Relaxed structures from a DFT study of these cases, among others:
- the reaction HF(g) → HF(surface, split or whole) on GaN(0001), with NH2 on three in four of the top Ga atoms and NH3 on the rest, after adsorbing 1.0 HF per nm²
- the removal of one surface atom as NH3(g) on GaN(0001), with NH2 on three in four of the top Ga atoms and NH3 on the rest, after adsorbing 1.0 HF per nm²
- the reaction HF(g) → HF(surface, split or whole) on GaN(0001), with NH2 on three in four of the top Ga atoms and NH3 on the rest, after adsorbing 1.9 HF per nm²
- the removal of one surface atom as NH3(g) on GaN(0001), with NH2 on three in four of the top Ga atoms and NH3 on the rest, after adsorbing 1.9 HF per nm²
- the reaction HF(g) → HF(surface, split or whole) on GaN(0001), with NH2 on three in four of the top Ga atoms and NH3 on the rest, after adsorbing 3.8 HF per nm²
- the removal of one surface atom as GaF3(g) on GaN(0001), with NH2 on three in four of the top Ga atoms and NH3 on the rest, after adsorbing 3.8 HF per nm²
- the removal of one surface atom as NH3(g) on GaN(0001), with NH2 on three in four of the top Ga atoms and NH3 on the rest, after adsorbing 3.8 HF per nm²
- the reaction HF(g) → HF(surface, split or whole) on GaN(0001), with NH2 on three in four of the top Ga atoms and NH3 on the rest, after adsorbing 5.7 HF per nm²

They can include metastable forms and reference structures, such as a clean host or a free molecule. Learned potentials proposed many of the starting structures, and made any amorphous part.

The surface at one coverage (FGa48H37N60), relaxed in r2SCAN+rVV10 with the first 57 atoms held:
146
Lattice="11.0056 0 0 -5.5028 9.5311 0 0 0 31" pbc="T T F"
H 1.828 0.011 2
H -0.904 1.588 2
H 1.828 3.165 2
H 7.331 3.188 2
H 4.598 4.766 2
H 7.33 6.342 2
H 1.828 6.365 2
H -0.904 7.942 2
H 1.828 9.52 2
N 7.339 0.003 3.02
N 4.586 1.588 2.954
N 10.085 1.588 3.02
N 1.836 3.18 3.02
N 7.339 3.174 3.02
N -0.917 4.766 2.954
N 4.582 4.766 3.02
N -3.667 6.357 3.02
N 1.836 6.351 3.02
N -0.921 7.943 3.02
N 4.586 7.943 2.954
N -3.667 9.528 3.02
Ga 3.708 0.068 3.603
Ga 0.917 1.588 3.64
Ga 6.342 1.589 3.604
Ga 3.708 3.109 3.603
Ga -1.795 3.245 3.604
Ga 0.839 4.766 3.603
Ga 6.42 4.766 3.64
Ga -1.795 6.286 3.603
Ga 3.708 6.422 3.603
Ga 0.917 7.943 3.64
Ga 6.342 7.943 3.603
Ga 3.708 9.463 3.604
N 3.668 0 5.56
N 9.171 0 5.56
N 0.917 1.589 5.56
N 6.42 1.589 5.56
N -1.834 3.177 5.56
N 3.668 3.177 5.56
N 0.917 4.766 5.56
N 6.42 4.766 5.56
N -1.834 6.354 5.56
N 3.668 6.354 5.56
N -4.586 7.943 5.56
N 0.917 7.943 5.56
Ga 1.834 0 6.198
Ga 7.337 0 6.198
Ga -0.917 1.589 6.198
Ga 4.586 1.589 6.198
Ga 1.834 3.177 6.198
Ga 7.337 3.177 6.198
Ga -0.917 4.766 6.198
Ga 4.586 4.766 6.198
Ga -3.669 6.354 6.198
Ga 1.834 6.354 6.198
Ga -0.917 7.943 6.198
Ga 4.586 7.943 6.198
N 1.835 0.003 8.147
N -0.915 1.588 8.135
N 4.589 1.589 8.148
N 1.835 3.175 8.136
N 7.338 3.181 8.141
N -0.918 4.767 8.148
N 4.592 4.762 8.14
N 7.335 6.349 8.139
N 1.83 6.36 8.137
N -0.914 7.942 8.144
N 4.581 7.941 8.14
N 1.828 9.53 8.139
Ga 3.677 -0.001 8.785
Ga 9.164 0.004 8.779
Ga 0.912 1.598 8.788
Ga 6.428 1.594 8.796
Ga 3.668 3.179 8.79
Ga 9.171 3.171 8.787
Ga 0.924 4.767 8.781
Ga 6.422 4.763 8.808
Ga 3.664 6.345 8.779
Ga -1.839 6.359 8.791
Ga 0.917 7.944 8.807
Ga 6.416 7.935 8.769
N 9.163 0.005 10.714
N 0.911 1.596 10.732
N 6.429 1.601 10.739
N -1.824 3.166 10.732
N 3.666 3.179 10.732
N 0.931 4.762 10.72
N 6.425 4.768 10.747
N 3.663 6.342 10.717
N -1.844 6.359 10.739
N 0.912 7.943 10.746
N 6.41 7.939 10.717
N -1.831 9.529 10.749
Ga 1.823 0.002 11.269
Ga 4.588 1.596 11.332
Ga -0.905 4.766 11.289
Ga 4.565 7.941 11.286
Ga 7.33 -0.001 11.404
Ga 10.084 1.58 11.406
Ga 1.835 3.174 11.406
Ga 7.352 3.193 11.414
Ga 4.59 4.763 11.4
Ga 1.835 6.356 11.398
Ga 7.323 6.356 11.41
Ga -0.911 7.93 11.42
F -3.78 9.488 13.119
N 7.256 0.078 13.312
N 10.075 1.387 13.309
N 4.762 1.683 13.309
N 1.77 3.205 13.318
N 7.557 3.355 13.312
N 4.659 4.663 13.308
N -0.878 4.785 13.278
N 1.912 6.403 13.311
N 7.118 6.508 13.3
N -0.87 7.828 13.327
N 4.478 7.905 13.273
H 5.66 1.212 13.537
H 4.819 2.693 13.542
H 3.611 7.396 13.533
H 8.13 0.508 13.62
H 0.007 1.153 13.617
H -1.757 4.317 13.574
H -0.039 4.277 13.596
H 5.432 5.271 13.589
H -0.848 5.768 13.588
H 1.039 6.814 13.643
H -3.62 7.439 13.604
H 5.306 7.407 13.62
H 4.446 8.869 13.623
H 1.612 2.259 13.651
H 7.645 2.441 13.745
H 2.682 3.452 13.695
H 6.713 3.748 13.718
H 3.845 5.098 13.732
H 1.876 5.45 13.668
H -1.787 8.046 13.703
H -0.256 8.547 13.703
H 1.793 8.672 13.703
H -1.192 2.227 13.812
H -3.351 5.839 13.842
H 4.039 1.274 13.912
H 2.295 0.244 14.967
N 2.983 0.662 15.588
H 2.498 1.323 16.182
H -2.163 9.46 16.19

The surface at one coverage (F2Ga48H38N60), relaxed in r2SCAN+rVV10 with the first 57 atoms held:
148
Lattice="11.0056 0 0 -5.5028 9.5311 0 0 0 31" pbc="T T F"
H 1.828 0.011 2
H -0.904 1.588 2
H 1.828 3.165 2
H 7.331 3.188 2
H 4.598 4.766 2
H 7.33 6.342 2
H 1.828 6.365 2
H -0.904 7.942 2
H 1.828 9.52 2
N 7.339 0.003 3.02
N 4.586 1.588 2.954
N 10.085 1.588 3.02
N 1.836 3.18 3.02
N 7.339 3.174 3.02
N -0.917 4.766 2.954
N 4.582 4.766 3.02
N -3.667 6.357 3.02
N 1.836 6.351 3.02
N -0.921 7.943 3.02
N 4.586 7.943 2.954
N -3.667 9.528 3.02
Ga 3.708 0.068 3.603
Ga 0.917 1.588 3.64
Ga 6.342 1.589 3.604
Ga 3.708 3.109 3.603
Ga -1.795 3.245 3.604
Ga 0.839 4.766 3.603
Ga 6.42 4.766 3.64
Ga -1.795 6.286 3.603
Ga 3.708 6.422 3.603
Ga 0.917 7.943 3.64
Ga 6.342 7.943 3.603
Ga 3.708 9.463 3.604
N 3.668 0 5.56
N 9.171 0 5.56
N 0.917 1.589 5.56
N 6.42 1.589 5.56
N -1.834 3.177 5.56
N 3.668 3.177 5.56
N 0.917 4.766 5.56
N 6.42 4.766 5.56
N -1.834 6.354 5.56
N 3.668 6.354 5.56
N -4.586 7.943 5.56
N 0.917 7.943 5.56
Ga 1.834 0 6.198
Ga 7.337 0 6.198
Ga -0.917 1.589 6.198
Ga 4.586 1.589 6.198
Ga 1.834 3.177 6.198
Ga 7.337 3.177 6.198
Ga -0.917 4.766 6.198
Ga 4.586 4.766 6.198
Ga -3.669 6.354 6.198
Ga 1.834 6.354 6.198
Ga -0.917 7.943 6.198
Ga 4.586 7.943 6.198
N 1.836 0.008 8.14
N 7.338 0.002 8.146
N -0.913 1.585 8.139
N 4.584 1.59 8.149
N 1.832 3.171 8.137
N 7.335 3.18 8.141
N -0.921 4.761 8.141
N 4.586 4.761 8.141
N 1.836 6.359 8.14
N 7.332 6.353 8.143
N -0.915 7.946 8.136
N 4.589 7.941 8.137
Ga 0.915 1.589 8.809
Ga 6.419 1.595 8.788
Ga 3.659 3.178 8.798
Ga 9.17 3.164 8.79
Ga 0.919 4.76 8.765
Ga 6.414 4.761 8.795
Ga -1.833 6.359 8.768
Ga 3.679 6.355 8.785
Ga 0.913 7.946 8.784
Ga -4.587 7.956 8.787
Ga -1.836 9.53 8.795
Ga 3.679 9.526 8.792
N 0.913 1.59 10.742
N 6.426 1.599 10.744
N 3.65 3.174 10.744
N 9.173 3.163 10.734
N 0.912 4.77 10.705
N 6.413 4.764 10.74
N 3.676 6.349 10.726
N -1.83 6.365 10.714
N 0.913 7.945 10.735
N -4.58 7.959 10.726
N -1.825 9.525 10.74
N 3.682 9.514 10.729
Ga 4.591 1.588 11.335
Ga -0.922 4.765 11.281
Ga -3.672 6.365 11.279
Ga 1.842 6.353 11.278
Ga 1.852 9.53 11.307
Ga 1.839 0.015 11.412
Ga 10.093 1.565 11.426
Ga 1.804 3.178 11.412
Ga 7.349 3.188 11.417
Ga 4.576 4.756 11.406
Ga 4.594 7.928 11.426
Ga -0.914 7.951 11.417
F 7.374 0.039 13.127
F 1.776 6.271 13.115
N 1.941 0.216 13.303
N 10.081 1.332 13.301
N 4.446 1.682 13.305
N 1.492 3.302 13.286
N 7.406 3.382 13.319
N 4.586 4.624 13.314
N -0.956 4.751 13.267
N -3.644 6.411 13.276
N 4.744 7.739 13.315
N -0.942 7.793 13.323
H 3.502 1.295 13.517
H -0.121 4.184 13.531
H 0.999 0.451 13.626
H 9.181 1.001 13.631
H 4.481 2.684 13.559
H -1.832 4.294 13.565
H 3.634 4.78 13.631
H 7.362 5.45 13.636
H -0.898 5.698 13.648
H -2.778 6.883 13.579
H 6.497 6.922 13.562
H 0.01 7.589 13.625
H 7.744 2.524 13.743
H 6.458 3.522 13.668
H 1.919 4.118 13.708
H 5.075 5.424 13.706
H 3.871 7.352 13.668
H 4.804 8.68 13.704
H 1.784 2.478 13.799
H -1.149 8.668 13.794
H -3.279 8.922 13.818
H 5.113 1.18 13.912
H -0.625 2.125 13.853
H 6.851 0.576 15.028
H 1.788 6.859 14.977
N 5.998 0.465 15.568
H 0.523 9.025 15.878
N 1.68 7.093 15.961
H 2.549 7.529 16.249
H 6.07 1.048 16.393
H 1.62 6.216 16.466

The surface at one coverage (F2Ga48H38N60), relaxed in r2SCAN+rVV10 with the first 57 atoms held:
148
Lattice="11.0056 0 0 -5.5028 9.5311 0 0 0 31" pbc="T T F"
H 1.828 0.011 2
H -0.904 1.588 2
H 1.828 3.165 2
H 7.331 3.188 2
H 4.598 4.766 2
H 7.33 6.342 2
H 1.828 6.365 2
H -0.904 7.942 2
H 1.828 9.52 2
N 7.339 0.003 3.02
N 4.586 1.588 2.954
N 10.085 1.588 3.02
N 1.836 3.18 3.02
N 7.339 3.174 3.02
N -0.917 4.766 2.954
N 4.582 4.766 3.02
N -3.667 6.357 3.02
N 1.836 6.351 3.02
N -0.921 7.943 3.02
N 4.586 7.943 2.954
N -3.667 9.528 3.02
Ga 3.708 0.068 3.603
Ga 0.917 1.588 3.64
Ga 6.342 1.589 3.604
Ga 3.708 3.109 3.603
Ga -1.795 3.245 3.604
Ga 0.839 4.766 3.603
Ga 6.42 4.766 3.64
Ga -1.795 6.286 3.603
Ga 3.708 6.422 3.603
Ga 0.917 7.943 3.64
Ga 6.342 7.943 3.603
Ga 3.708 9.463 3.604
N 3.668 0 5.56
N 9.171 0 5.56
N 0.917 1.589 5.56
N 6.42 1.589 5.56
N -1.834 3.177 5.56
N 3.668 3.177 5.56
N 0.917 4.766 5.56
N 6.42 4.766 5.56
N -1.834 6.354 5.56
N 3.668 6.354 5.56
N -4.586 7.943 5.56
N 0.917 7.943 5.56
Ga 1.834 0 6.198
Ga 7.337 0 6.198
Ga -0.917 1.589 6.198
Ga 4.586 1.589 6.198
Ga 1.834 3.177 6.198
Ga 7.337 3.177 6.198
Ga -0.917 4.766 6.198
Ga 4.586 4.766 6.198
Ga -3.669 6.354 6.198
Ga 1.834 6.354 6.198
Ga -0.917 7.943 6.198
Ga 4.586 7.943 6.198
N 1.836 0.006 8.139
N -0.914 1.588 8.133
N 4.584 1.593 8.142
N 1.837 3.18 8.14
N 7.335 3.177 8.143
N -0.916 4.763 8.139
N 4.586 4.765 8.143
N -3.666 6.35 8.143
N 1.83 6.355 8.145
N -0.914 7.942 8.139
N 4.581 7.942 8.145
N 1.831 9.527 8.138
Ga 3.676 0.002 8.785
Ga 9.166 0.009 8.786
Ga 0.917 1.599 8.787
Ga 6.414 1.581 8.788
Ga -1.828 3.174 8.785
Ga 3.668 3.177 8.807
Ga 0.913 4.762 8.798
Ga 6.415 4.763 8.786
Ga 3.664 6.348 8.788
Ga -1.822 6.351 8.787
Ga -4.585 7.946 8.759
Ga 0.915 7.944 8.798
N 3.673 0.001 10.726
N 9.168 0.009 10.726
N 0.918 1.598 10.719
N 6.415 1.577 10.729
N -1.827 3.166 10.722
N 3.673 3.184 10.75
N 0.909 4.766 10.741
N 6.42 4.766 10.736
N -1.826 6.348 10.731
N 3.667 6.351 10.744
N -4.583 7.946 10.713
N 0.909 7.945 10.737
Ga 1.838 0.011 11.294
Ga 7.342 3.162 11.303
Ga -3.661 6.356 11.286
Ga 1.829 6.36 11.343
Ga 4.582 7.951 11.298
Ga -0.913 1.583 11.406
Ga 4.581 1.591 11.411
Ga 1.841 3.182 11.407
Ga -0.927 4.756 11.414
Ga 4.589 4.759 11.43
Ga -0.923 7.939 11.405
Ga 1.837 9.529 11.409
F -3.631 6.453 13.126
F 4.635 8.036 13.115
N 1.751 0.019 13.283
N 7.379 0.03 13.317
N -0.747 1.53 13.306
N 4.501 1.549 13.322
N 7.339 3.183 13.286
N 1.823 3.297 13.315
N -1.113 4.631 13.311
N 4.751 4.731 13.324
N 1.705 6.271 13.321
N -0.92 7.854 13.313
H 0.914 0.583 13.539
H 2.61 0.458 13.64
H 7.366 2.212 13.623
H 4.592 2.512 13.648
H 6.478 3.666 13.592
H 8.191 3.702 13.574
H 1.684 5.258 13.55
H 5.088 5.641 13.634
H 0.802 6.703 13.576
H -1.786 7.404 13.599
H -3.862 8.602 13.637
H 2.716 9.058 13.598
H 9.7 0.778 13.692
H 5.343 1.105 13.684
H -1.095 2.388 13.724
H 1.033 2.749 13.655
H 2.634 2.82 13.699
H -1.341 5.534 13.712
H -0.976 8.787 13.715
H 1.123 8.985 13.687
H -0.241 4.357 13.753
H 3.846 4.624 13.774
H 2.433 6.701 13.921
H 6.774 6.117 14.995
H 3.513 8.267 15.528
N 3.381 7.265 15.611
H 4.323 6.871 15.685
N 6.288 5.976 15.878
H 6.124 4.979 15.955
H 2.928 7.111 16.505
H 6.93 6.227 16.621

The surface at one coverage (F2Ga48H38N60), relaxed in r2SCAN+rVV10 with the first 57 atoms held:
148
Lattice="11.0056 0 0 -5.5028 9.5311 0 0 0 31" pbc="T T F"
H 1.828 0.011 2
H -0.904 1.588 2
H 1.828 3.165 2
H 7.331 3.188 2
H 4.598 4.766 2
H 7.33 6.342 2
H 1.828 6.365 2
H -0.904 7.942 2
H 1.828 9.52 2
N 7.339 0.003 3.02
N 4.586 1.588 2.954
N 10.085 1.588 3.02
N 1.836 3.18 3.02
N 7.339 3.174 3.02
N -0.917 4.766 2.954
N 4.582 4.766 3.02
N -3.667 6.357 3.02
N 1.836 6.351 3.02
N -0.921 7.943 3.02
N 4.586 7.943 2.954
N -3.667 9.528 3.02
Ga 3.708 0.068 3.603
Ga 0.917 1.588 3.64
Ga 6.342 1.589 3.604
Ga 3.708 3.109 3.603
Ga -1.795 3.245 3.604
Ga 0.839 4.766 3.603
Ga 6.42 4.766 3.64
Ga -1.795 6.286 3.603
Ga 3.708 6.422 3.603
Ga 0.917 7.943 3.64
Ga 6.342 7.943 3.603
Ga 3.708 9.463 3.604
N 3.668 0 5.56
N 9.171 0 5.56
N 0.917 1.589 5.56
N 6.42 1.589 5.56
N -1.834 3.177 5.56
N 3.668 3.177 5.56
N 0.917 4.766 5.56
N 6.42 4.766 5.56
N -1.834 6.354 5.56
N 3.668 6.354 5.56
N -4.586 7.943 5.56
N 0.917 7.943 5.56
Ga 1.834 0 6.198
Ga 7.337 0 6.198
Ga -0.917 1.589 6.198
Ga 4.586 1.589 6.198
Ga 1.834 3.177 6.198
Ga 7.337 3.177 6.198
Ga -0.917 4.766 6.198
Ga 4.586 4.766 6.198
Ga -3.669 6.354 6.198
Ga 1.834 6.354 6.198
Ga -0.917 7.943 6.198
Ga 4.586 7.943 6.198
N 1.834 0.004 8.146
N -0.914 1.588 8.135
N 4.584 1.588 8.141
N 1.833 3.176 8.139
N 7.337 3.18 8.144
N -0.914 4.77 8.146
N 4.589 4.765 8.137
N -3.667 6.351 8.137
N 1.832 6.357 8.14
N -0.913 7.941 8.144
N 4.582 7.942 8.142
N 1.83 9.524 8.136
Ga 9.165 0.004 8.784
Ga 0.912 1.596 8.794
Ga 6.419 1.581 8.775
Ga -1.825 3.176 8.775
Ga 3.667 3.18 8.789
Ga 0.924 4.768 8.794
Ga 6.416 4.773 8.794
Ga 3.665 6.348 8.786
Ga -1.836 6.357 8.796
Ga 0.918 7.939 8.81
Ga 6.418 7.937 8.772
Ga -1.827 9.528 8.786
N 9.163 0.009 10.719
N 0.908 1.593 10.738
N 6.415 1.582 10.717
N -1.823 3.171 10.724
N 3.668 3.182 10.724
N 0.925 4.763 10.739
N 6.421 4.773 10.737
N 3.67 6.346 10.726
N -1.841 6.354 10.742
N 0.917 7.94 10.746
N 6.416 7.935 10.717
N -1.829 9.529 10.745
Ga 4.579 1.597 11.34
Ga 7.338 3.175 11.267
Ga -0.916 4.762 11.318
Ga 4.575 7.947 11.298
Ga -3.676 9.529 11.278
Ga 10.088 1.578 11.422
Ga 1.839 3.172 11.406
Ga 4.589 4.764 11.413
Ga 1.842 6.359 11.408
Ga 7.329 6.355 11.418
Ga -0.909 7.931 11.423
Ga 1.828 9.529 11.407
F 7.405 3.148 13.098
F -3.731 9.486 13.117
N 7.187 0.066 13.303
N 10.035 1.487 13.323
N 4.761 1.705 13.306
N 1.794 3.148 13.318
N 4.642 4.637 13.313
N -0.797 4.82 13.309
N 1.96 6.441 13.318
N 7.155 6.482 13.307
N -0.832 7.828 13.324
N 4.558 7.99 13.28
H 5.647 1.22 13.538
H 4.824 2.718 13.537
H 9.288 2.096 13.65
H 1.798 2.171 13.607
H 0.057 4.303 13.576
H 5.532 5.038 13.606
H -0.706 5.821 13.563
H -3.534 7.396 13.614
H 3.691 7.517 13.582
H 5.379 7.468 13.615
H 4.576 8.98 13.582
H 7.862 0.722 13.681
H -0.121 1.865 13.727
H 2.676 3.509 13.678
H 3.945 5.245 13.734
H 1.965 5.503 13.711
H 1.092 6.846 13.668
H -1.732 8.061 13.73
H -0.191 8.547 13.66
H 1.927 8.7 13.714
H -3.325 5.793 13.835
H 4.03 1.301 13.904
H -1.582 4.447 13.853
H 2.264 0.262 14.999
H 7.492 3.694 14.983
N 2.966 0.684 15.602
N 8.124 4.186 15.611
H 2.491 1.341 16.21
H 7.565 4.827 16.162
H -2.157 9.485 16.192
H 8.5 3.5 16.255

The surface at one coverage (F4Ga48H40N60), relaxed in r2SCAN+rVV10 with the first 57 atoms held:
152
Lattice="11.0056 0 0 -5.5028 9.5311 0 0 0 31" pbc="T T F"
H 1.828 0.011 2
H -0.904 1.588 2
H 1.828 3.165 2
H 7.331 3.188 2
H 4.598 4.766 2
H 7.33 6.342 2
H 1.828 6.365 2
H -0.904 7.942 2
H 1.828 9.52 2
N 7.339 0.003 3.02
N 4.586 1.588 2.954
N 10.085 1.588 3.02
N 1.836 3.18 3.02
N 7.339 3.174 3.02
N -0.917 4.766 2.954
N 4.582 4.766 3.02
N -3.667 6.357 3.02
N 1.836 6.351 3.02
N -0.921 7.943 3.02
N 4.586 7.943 2.954
N -3.667 9.528 3.02
Ga 3.708 0.068 3.603
Ga 0.917 1.588 3.64
Ga 6.342 1.589 3.604
Ga 3.708 3.109 3.603
Ga -1.795 3.245 3.604
Ga 0.839 4.766 3.603
Ga 6.42 4.766 3.64
Ga -1.795 6.286 3.603
Ga 3.708 6.422 3.603
Ga 0.917 7.943 3.64
Ga 6.342 7.943 3.603
Ga 3.708 9.463 3.604
N 3.668 0 5.56
N 9.171 0 5.56
N 0.917 1.589 5.56
N 6.42 1.589 5.56
N -1.834 3.177 5.56
N 3.668 3.177 5.56
N 0.917 4.766 5.56
N 6.42 4.766 5.56
N -1.834 6.354 5.56
N 3.668 6.354 5.56
N -4.586 7.943 5.56
N 0.917 7.943 5.56
Ga 1.834 0 6.198
Ga 7.337 0 6.198
Ga -0.917 1.589 6.198
Ga 4.586 1.589 6.198
Ga 1.834 3.177 6.198
Ga 7.337 3.177 6.198
Ga -0.917 4.766 6.198
Ga 4.586 4.766 6.198
Ga -3.669 6.354 6.198
Ga 1.834 6.354 6.198
Ga -0.917 7.943 6.198
Ga 4.586 7.943 6.198
N -0.916 1.591 8.142
N 4.584 1.589 8.138
N 1.829 3.178 8.134
N 7.337 3.178 8.142
N -0.914 4.771 8.148
N 4.587 4.771 8.143
N -3.662 6.35 8.138
N 1.831 6.357 8.146
N -0.91 7.94 8.141
N 4.584 7.941 8.14
N -3.67 9.529 8.14
N 1.83 9.523 8.136
Ga 0.922 1.592 8.782
Ga 6.42 1.579 8.776
Ga -1.832 3.185 8.781
Ga 3.66 3.178 8.774
Ga 0.921 4.767 8.805
Ga 6.424 4.771 8.787
Ga -1.83 6.361 8.809
Ga 3.662 6.36 8.791
Ga 0.916 7.941 8.818
Ga 6.419 7.931 8.78
Ga -1.829 9.525 8.777
Ga 3.662 9.529 8.779
N 3.67 0.003 10.721
N 0.922 1.586 10.723
N 6.415 1.578 10.717
N -1.837 3.181 10.742
N 3.654 3.181 10.71
N 0.923 4.759 10.748
N 6.424 4.767 10.731
N 3.669 6.362 10.747
N 6.42 7.924 10.723
N 3.665 9.527 10.715
N -1.83 6.362 10.75
N 0.919 7.946 10.755
Ga 4.58 1.599 11.309
Ga 10.09 1.58 11.304
Ga 7.324 3.167 11.309
Ga 4.583 4.759 11.298
Ga 4.593 7.946 11.346
Ga -3.669 9.521 11.283
Ga 1.831 3.167 11.432
Ga -0.911 4.766 11.363
Ga -3.663 6.346 11.434
Ga 1.824 6.359 11.428
Ga -0.909 7.959 11.432
Ga 1.838 9.528 11.423
F -0.885 1.549 13.11
F 7.214 3.118 13.125
F 4.52 4.686 13.121
F -3.68 9.358 13.107
N 4.498 1.667 13.28
N 1.91 2.94 13.306
N -0.931 4.872 13.33
N 7.385 6.227 13.323
N 1.754 6.331 13.329
N -0.872 8.224 13.313
N 4.573 8.201 13.311
N 2.004 9.509 13.31
H 3.57 2.098 13.518
H 3.652 8.646 13.523
H 4.57 0.695 13.618
H 7.857 0.873 13.644
H 5.261 2.239 13.639
H 1.082 2.443 13.628
H -1.801 5.378 13.585
H -0.105 5.436 13.589
H 6.668 5.579 13.638
H 5.295 8.88 13.557
H 2.545 5.786 13.665
H -3.825 7.126 13.749
H 1.922 7.277 13.672
H -1.803 8.114 13.705
H 1.099 9.356 13.746
H 1.918 3.82 13.811
H -0.278 7.548 13.782
H -0.869 4.017 13.917
H 4.678 7.391 13.941
H 1.808 0.528 14.926
H 7.189 3.623 14.992
H 4.593 5.338 15.006
N 4.516 6.19 15.554
H -0.245 2.176 15.673
N -0.64 3.114 15.676
N 1.664 0.856 15.877
H -1.631 3.052 15.908
H 3.577 6.226 15.936
H 2.285 1.649 15.995
N 7.321 3.896 15.963
H 7.447 4.902 15.953
H 5.153 6.12 16.337
H 1.995 0.13 16.502
H -0.204 3.596 16.454
H 6.459 3.705 16.459

The surface at one coverage (F6Ga48H42N60), relaxed in r2SCAN+rVV10 with the first 57 atoms held:
156
Lattice="11.0056 0 0 -5.5028 9.5311 0 0 0 31" pbc="T T F"
H 1.828 0.011 2
H -0.904 1.588 2
H 1.828 3.165 2
H 7.331 3.188 2
H 4.598 4.766 2
H 7.33 6.342 2
H 1.828 6.365 2
H -0.904 7.942 2
H 1.828 9.52 2
N 7.339 0.003 3.02
N 4.586 1.588 2.954
N 10.085 1.588 3.02
N 1.836 3.18 3.02
N 7.339 3.174 3.02
N -0.917 4.766 2.954
N 4.582 4.766 3.02
N -3.667 6.357 3.02
N 1.836 6.351 3.02
N -0.921 7.943 3.02
N 4.586 7.943 2.954
N -3.667 9.528 3.02
Ga 3.708 0.068 3.603
Ga 0.917 1.588 3.64
Ga 6.342 1.589 3.604
Ga 3.708 3.109 3.603
Ga -1.795 3.245 3.604
Ga 0.839 4.766 3.603
Ga 6.42 4.766 3.64
Ga -1.795 6.286 3.603
Ga 3.708 6.422 3.603
Ga 0.917 7.943 3.64
Ga 6.342 7.943 3.603
Ga 3.708 9.463 3.604
N 3.668 0 5.56
N 9.171 0 5.56
N 0.917 1.589 5.56
N 6.42 1.589 5.56
N -1.834 3.177 5.56
N 3.668 3.177 5.56
N 0.917 4.766 5.56
N 6.42 4.766 5.56
N -1.834 6.354 5.56
N 3.668 6.354 5.56
N -4.586 7.943 5.56
N 0.917 7.943 5.56
Ga 1.834 0 6.198
Ga 7.337 0 6.198
Ga -0.917 1.589 6.198
Ga 4.586 1.589 6.198
Ga 1.834 3.177 6.198
Ga 7.337 3.177 6.198
Ga -0.917 4.766 6.198
Ga 4.586 4.766 6.198
Ga -3.669 6.354 6.198
Ga 1.834 6.354 6.198
Ga -0.917 7.943 6.198
Ga 4.586 7.943 6.198
N 7.334 -0.001 8.135
N -0.914 1.59 8.144
N 4.584 1.589 8.14
N 1.831 3.176 8.134
N 7.339 3.175 8.143
N -0.919 4.767 8.14
N 4.589 4.767 8.144
N 1.836 6.353 8.144
N 7.334 6.354 8.134
N -0.914 7.944 8.145
N 4.584 7.944 8.14
N -3.667 9.53 8.144
Ga 3.672 0.005 8.787
Ga 0.924 1.591 8.79
Ga 6.417 1.583 8.79
Ga -1.83 3.182 8.787
Ga 3.662 3.175 8.786
Ga 0.913 4.761 8.79
Ga 6.427 4.768 8.789
Ga -1.841 6.352 8.787
Ga 3.672 6.359 8.786
Ga 0.924 7.945 8.79
Ga 6.416 7.938 8.79
Ga 3.662 9.529 8.787
N 3.675 0.007 10.749
N 0.928 1.587 10.729
N 6.412 1.581 10.732
N -1.827 3.184 10.748
N 3.655 3.172 10.719
N 0.909 4.759 10.732
N 6.432 4.764 10.727
N -1.847 6.349 10.72
N 3.675 6.361 10.748
N 0.928 7.941 10.729
N 6.412 7.936 10.733
N 3.656 9.526 10.721
Ga 10.093 1.576 11.308
Ga 7.334 3.169 11.324
Ga 4.59 4.752 11.304
Ga 1.831 6.346 11.323
Ga -0.913 7.93 11.308
Ga -3.672 9.524 11.326
Ga 4.587 1.597 11.375
Ga 1.828 3.172 11.432
Ga -0.916 4.774 11.375
Ga 7.33 6.349 11.434
Ga 4.587 7.951 11.376
Ga 1.828 9.526 11.434
F -0.85 1.519 13.107
F 7.324 3.073 13.14
F 4.654 4.692 13.102
F 1.822 6.247 13.14
F -0.851 7.871 13.107
F -3.685 9.428 13.143
N 4.498 1.82 13.325
N 1.905 3.086 13.309
N -1.006 4.995 13.326
N -3.6 6.26 13.31
N 4.497 8.172 13.328
N 1.908 9.439 13.31
H 3.56 2.26 13.506
H -1.944 5.435 13.507
H 3.561 8.617 13.508
H 5.202 2.507 13.598
H -0.303 5.682 13.6
H 5.205 8.855 13.602
H 7.48 0.84 13.708
H 1.071 2.649 13.692
H 1.973 4.019 13.706
H 6.573 5.82 13.694
H -3.531 7.191 13.711
H 1.076 9.001 13.697
H 4.585 1 13.965
H -0.92 4.176 13.966
H 4.577 7.354 13.967
H 1.526 0.763 14.925
H 9.178 2.448 14.939
H 7.005 3.915 14.909
H 3.659 5.622 14.881
H 1.486 7.078 14.914
H -1.845 8.822 14.944
N -1.116 2.975 15.433
N 4.352 6.128 15.422
N -1.116 9.335 15.428
H -0.354 2.321 15.634
H 5.108 5.466 15.617
H -0.366 8.665 15.622
N 1.357 1.165 15.846
N 6.809 4.286 15.837
N 1.307 7.467 15.838
H 2.133 1.797 16.012
H 2.101 8.065 16.039
H 7.586 4.9 16.057
H 4.007 0.116 16.313
H -1.513 3.275 16.315
H 3.924 6.383 16.304
H 1.438 0.411 16.518
H 6.85 3.506 16.482
H 1.337 6.696 16.495
